Calculated properties

According to LDA, a (100) slab of cubic CoPt$_3$Si$_8$ [Pm-3m] (spin polarisation off) has a work function of 5.1 eV. According to r²SCAN, a (116) slab of tetragonal Li$_2$AgSn$_2$ [I4$_1$/amd] has a work function of 4.1 eV. According to r2SCAN+rVV10, a (001) slab of tetragonal Zr$_2$GeAsTe$_2$ [P-4m2] has a work function of 4.6 eV. At the r²SCAN level, a (121) slab of orthorhombic TiPd$_2$Cu [Pmmn] shows a work function of 4.5 eV.